Task: estimate the DFT-LDA result for a sheet of MgGeSe2 (remark: doubtful).
Answer: ionisation energy 6.81 eV

Task: estimate the HSE06@PBE result for a two-dimensional crystal of tungsten selenide WSe<sub>2</sub> (strained +2% along both in-plane axes).
Answer: ionisation energy 5.32 eV

Q: What does optB88-vdW give for a two-dimensional crystal of GeBi<sub>2</sub>Te<sub>4</sub> (strained +1% along both in-plane axes) (remark: doubtful)?
A: The ionisation energy is 4.92 eV.

Q: What does GGA-PBEsol give for a two-dimensional crystal of SnSb<sub>2</sub>Te<sub>4</sub> (strained -1.5% along both in-plane axes)?
A: The ionisation energy is 4.65 eV.

Task: estimate the DFT-LDA result for a two-dimensional crystal of zirconium tin sulfide ZrSn<sub>2</sub>S<sub>6</sub>.
Answer: ionisation energy 6.72 eV

Task: estimate the GGA-PBEsol result for a two-dimensional crystal of molybdenum sulfide MoS<sub>2</sub> (ΔL/L<sub>0</sub> = +1.6% along the in-plane direction orthogonal to a shortest lattice vector, other dimensions clamped).
Answer: ionisation energy 5.95 eV

Task: estimate the GGA-PBE result for a two-dimensional crystal of Sn<sub>2</sub>NBr (uniaxial ΔL/L<sub>0</sub> = +1.6% along the in-plane direction orthogonal to a shortest lattice vector).
Answer: ionisation energy 5.43 eV

Task: estimate the GGA-PBEsol result for a sheet of SnO.
Answer: ionisation energy 5.50 eV

Task: estimate the rev-vdW-DF2 result for a two-dimensional crystal of SbNbC<sub>2</sub> (remark: doubtful).
Answer: ionisation energy 6.08 eV

Q: What does DFT-LDA give for a two-dimensional crystal of In<sub>2</sub>SeS (remark: doubtful)?
A: The ionisation energy is 6.49 eV.

Task: estimate the r²SCAN+rVV10 result for a sheet of Sn2GeMgO4 (remark: doubtful).
Answer: ionisation energy 4.82 eV

Task: estimate the r2SCAN meta-GGA result for a sheet of Mo2Te3S (+4.8% biaxial strain in its plane) (remark: doubtful).
Answer: ionisation energy 4.80 eV

Task: estimate the HSE06@PBE result for a two-dimensional crystal of In<sub>6</sub>TeS<sub>5</sub> (uniaxial strain of +1.5% parallel to the shortest primitive vector) (remark: doubtful).
Answer: ionisation energy 6.73 eV

Task: estimate the GGA-PBEsol result for a sheet of BiAsS3.
Answer: ionisation energy 6.04 eV

Q: What does DFT-LDA give for a two-dimensional crystal of tin selenide SnSe<sub>2</sub>?
A: The ionisation energy is 6.10 eV.

Q: What does GGA-PBEsol give for a sheet of InGaS2 (remark: doubtful)?
A: The ionisation energy is 6.55 eV.